## Bi₃Ba₅ in P6₃/mcm, no. 193
r²SCAN+rVV10 results
rms atomic displacement of barium per Cartesian direction at 298 K: 0.148 Å
rms atomic displacement of bismuth per Cartesian direction at 298 K: 0.122 Å

## CrTeSe₄ in P2/m, no. 10, at a temperature of 300 K
r²SCAN+rVV10 results
median mean free path of heat carriers: 49 nm
median vg (heat carriers): 2.2 km/s
median τph (heat carriers): 21 ps